B3LYP-D4/C-PCM with no outer waters run on [Au(NH2OH)2]⁺ in aqueous solution, linear, singlet, ligand bound by 2 amine N, protonated at O on N ×2; ligand, in any protonation state: hydroxylamine finished: O-H bond length of the most positive H = 0.973 Å, zero-point energy = 228.0 kJ/mol, coordination number of Au = 2
r2SCAN with HSE06 band edges run on tetragonal ordered In0.5Al0.5P (P-4m2, no. 115), Hf_Al (remark: a further charge may be stable; this method missed its lab check) finished: highest stable charge = 1 e, lowest stable charge = 0.00 e